Computed values

According to r2SCAN+rVV10, a C atom (bonded to H, N and C; one of 2 alike) of intact adsorbed pyridine on Si(111) slab with every first-layer Si singly terminated by F (coverage 0.87 × 10¹⁴ cm⁻²) (remark: an idealized termination) has a d_C-H of 1.08 angstrom, a d_C-N of 1.34 angstrom, a bond distance R(C–C) of 1.38 angstrom and a vertical distance above the highest heavy atom of the adsorbate-free surface of 1.1 angstrom.